DFT results

According to HLE17, Hg2Cd4Se2Te3S (C2, #5) has a computed Eg of 0.79 eV.